Computed values

HSE06 hybrid DFT run on I4̄2d CuAlTe₂(103)/I4̄2d AgGaSe₂(103) junction (remark: not checked against measurements) finished: Ev(CuAlTe₂) - Ev(AgGaSe₂) = 0.67 eV, Ec(CuAlTe₂) - Ec(AgGaSe₂) = 1.38 eV
r²SCAN+rVV10 with HSE06 band edges run on ML phosphorene/IrO₂(110) interface (remark: the sheet didn't stay whole; this method failed a lab check: a barrier's change between two contacts, against spectra) finished: n-type SBH = 0.306 eV, p-type SBH = 1.211 eV
r²SCAN+rVV10 with dielectric-dependent hybrid r²SCAN band edges run on I4̄2d CuInSe₂(103)/I4̄2d AgGaSe₂(103) junction, fit 2 (remark: not checked against measurements) finished: Ev(CuInSe₂) - Ev(AgGaSe₂) = 0.43 eV, Ec(CuInSe₂) - Ec(AgGaSe₂) = -0.40 eV
r²SCAN+rVV10 with HSE06 band edges run on R3̄m CuRhO₂(011̄2)/I4̄2m Cu₂ZnSiTe₄(001) junction finished: Ev(CuRhO₂) - Ev(Cu₂ZnSiTe₄) = -0.68 eV, Ec(CuRhO₂) - Ec(Cu₂ZnSiTe₄) = 0.74 eV
r²SCAN+rVV10 run on Pm3̄m LaMg(100)/Pnma Cr₃C₂(001) interface finished: work per unit area to separate the interface into two free surfaces = 2.72 J m-2, shortest interatomic distance across the interface = 2.72 Å, contact potential across the interface = -2.21 eV
r²SCAN+rVV10 run on ML GeSe/In(101) interface finished: unrelaxed separation energy per unit area = 0.544 J m-2, height of the monolayer above the substrate surface = 3.126 Å, WF of the contact = 3.932 eV, vacuum level shift on adding the 2D layer = 0.208 eV
r²SCAN+rVV10 run on F4̄3m AlAs(110)/P4̄m2 InGaP₂(112) [zincblende (110)] junction (remark: not checked against measurements) finished: Ev(AlAs) - Ev(InGaP₂) = -0.19 eV, Ec(AlAs) - Ec(InGaP₂) = 0.10 eV
r²SCAN+rVV10 run on P3̄m1 Sc₂C(0001)/P4₂/mnm TaO₂(100) interface finished: work per unit area to separate the interface into two free surfaces = 3.04 J m-2, shortest interatomic distance across the interface = 2.11 Å, contact potential across the interface = -0.06 eV